Computed values

Task: estimate the r²SCAN+rVV10 result for F6 K6 Nb1 O6 Ta1 Tl2 in Amm2.
Answer: magnetic moment per atom 0.00 Bohr magnetons per atom

Q: What does r²SCAN+rVV10 give for BeSnF4 in Cm?
A: The magnetic moment per atom is 0.00 Bohr magnetons per atom.

Q: What does r²SCAN+rVV10 give for In2 S1 Se2 in I4$_{1}$md?
A: The magnetic moment per atom is 0.00 Bohr magnetons per atom.

Q: What does DFT (r2SCAN) give for B2 Be8 Cl5 F17 in Pm?
A: The magnetic moment per atom is 0.00 Bohr magnetons per atom.

Q: What does DFT (r2SCAN) give for Hf2Os4InSb in P4/mmm?
A: The magnetic moment per atom is 0.00 Bohr magnetons per atom.

Q: What does r²SCAN+D4 give for Al1 Li6 Se49 Ta24 in C2/m?
A: The magnetic moment per atom is 0.00 Bohr magnetons per atom.

Q: What does DFT (r2SCAN) give for Mn1 Os2 in Cmcm?
A: The magnetic moment per atom is 0.00 Bohr magnetons per atom.

Q: What does DFT (r2SCAN) give for Be2 O7 Pb1 Si2 in Pmn2$_{1}$?
A: The magnetic moment per atom is 0.00 Bohr magnetons per atom.

Q: What does DFT (r2SCAN) give for La4 Mg1 Si4 in Pnma?
A: The magnetic moment per atom is 0.18 Bohr magnetons per atom.

Q: What does DFT (r2SCAN) give for As1 Se2 Th3 in Immm?
A: The magnetic moment per atom is 0.00 Bohr magnetons per atom.

Task: estimate the DFT (r2SCAN) result for N1 Na1 S2 Zr2 in P-3m1.
Answer: magnetic moment per atom 0.00 Bohr magnetons per atom

Q: What does DFT (r2SCAN) give for N1 O2 Ta1 Ti2 in P-6m2?
A: The magnetic moment per atom is 0.00 Bohr magnetons per atom.